cubic PdSbF₆ in Fm3̄m, Pb_Sb center, substitution level 1/4
functional: r²SCAN
N(E) within ~0.4 eV of EF: 0.250 states/eV per atom

AgMnSe2 in R3m, Mg substituting for Mn, 1 in 7
functional: HSE06
remark: not the ground state
N(E) within ~0.4 eV of EF: 0.262 states/eV per atom
DOS spin polarization near EF: 97.66 %
M_tot per cell: 23 Bohr magnetons
largest local spin magnetic moment μ_spin: 4.125 Bohr magnetons